Crystal & Space group & System & Theory & Result \\
\hline
YIrO5 & C2/c & - & DFT (r2SCAN) & interband ε2 (3 eV) 6.0; interband ε2 (5 eV) 3.1 \\
Mn3SiC & Cmcm & - & DFT (r2SCAN) & interband ε2 (3 eV) 12; interband ε2 (5 eV) 10 \\
Cs2UCl4F2 & P-1 & - & r²SCAN+U & other spins edge below the valence band top 1.82 eV; other spins edge above the conduction band bottom 0.66 eV \\
GdNiZn & P-62m & 155Gd Mössbauer spectroscopy & DFT (r2SCAN) & isomer shift against a source in SmPd3 (Gd) 0.18 mm/s \\
Tl2InPaCl8 & P2/m & - & r²SCAN with spin–orbit coupling & r2SCAN gap with the coupling 0.83 eV \\
β-WP2 & - & - & DFT (r2SCAN) & states at the Fermi level per eV per atom of its element (W 5d) 0.38; states at the Fermi level per eV per atom of its element (P 3p) 0.049 \\
SrZrTeO6 & P312 & - & DFT (r2SCAN) & elastic constant (C11) 219 GPa; elastic constant (C12) 113 GPa; elastic constant (C13) 51.9 GPa; elastic constant (C33) 94.7 GPa; elastic constant (C44) 38.9 GPa; elastic constant (C15) -13.3 GPa \\
ZrTaNb2 & P4/mmm & - & DFT (r2SCAN) & plasma frequency 6.76 eV; rms Fermi velocity 4.62 ×10⁵ m/s; resistivity times mean free path 5.29 ×10⁻¹⁶ Ω m²; lowest plasma frequency 5.85 eV; highest plasma frequency 7.16 eV; resistivity times mean free path along best axis 4.66 ×10⁻¹⁶ Ω m² \\
CsLaTe2 & P6_3/mmc & - & r²SCAN+rVV10 & distance to the next valence band 0.00 eV \\
YNiP2 & I-4m2 & - & DFT (r2SCAN) & nearest neighbours (Ni–P) 2.22 Å; nearest neighbours (Y–P) 2.93 Å \\
Zr3V4Fe2 & P-1 & - & DFT (r2SCAN) & elastic constant (C45) -4.2 GPa; elastic constant (C46) 6.6 GPa; elastic constant (C56) -4.4 GPa \\
Ba2SnF8 & C2/m & - & DFT (r2SCAN) & electron density of states mass 0.79 m_e; effective density of conduction states at 300 K 1.8e+19 per cm³; distance to the next conduction band 3.06 eV; hole mass 3.0 m_e; hole density of states mass 12 m_e; effective density of valence states at 300 K 1e+21 per cm³ \\
Co2Ni5Cu & Immm & - & r²SCAN with spin–orbit coupling & orbital moments (spins along b, Co) 0.075 μB; orbital moments (spins along c, Co) 0.071 μB \\
K2ThSe3 & C2/m & - & r²SCAN+rVV10 & energy above hull 0.0 meV/atom; cohesive energy 4.57 eV/atom; density 4.76 g/cm³; formation energy with spin-orbit coupling -1.852 eV/atom \\
Ni3Pt5 & Cmmm & - & DFT (r2SCAN) & density 17.4 g/cm³ \\
V3SBr7 & Cm & - & r²SCAN+U+rVV10 & hole mass within layers 5.6 m_e; hole density of states mass 4.3 m_e; effective density of valence states at 300 K 2.2e+20 per cm³; distance to the next valence band of its spin 0.01 eV; distance to the valence top of the other spin 0.57 eV \\